compound  symmetry  system  theory  upper cut-off frequency enclosing 50% of the integrated spectral thermal conductivity κ(ω) for 100 nm grains [1/cm]  upper cut-off frequency enclosing 90% of the integrated spectral thermal conductivity κ(ω) for 100 nm grains [1/cm]
ErBi2O4I  P4/mmm  at 600 K  DFT-r2SCAN  72  322